formula; case; functional; remark; TS energy shift, covered minus clean surface, gas-referenced [eV]
the reaction Ru(hfac)2(CO)2* → Ru(CF3C(O)CC(CF3)O)(hfac)(CO)2* + H* on Ru(0001) precovered with 13.2 Al per nm²; 1.59 nm² cell, hfac: hexafluoroacetylacetonate; r²SCAN+rVV10//rev-vdW-DF2; "the same calculation in rev-vdW-DF2 missed its lab check on clean surfaces' barriers; the barrier may be too high, as the path starts above the reactants' lowest state; the surface itself rearranges; the layer rearranges into a higher form than its reference, and a lower one may exist; the search may have missed a lower arrangement of the layer; the clean surface was searched harder than the layer"; 1.59
*(CH₃)₃CNH₂ → *CH₃C(CH₂)(CH₃)NH₂ + *H on C₆H₆*-precovered Mo(110), 1.7 C₆H₆* nm⁻²; A = 1.75 nm²; rev-vdW-DF2; "this method missed its lab check on clean surfaces' barriers; the clean surface's cell may differ in width"; 0.15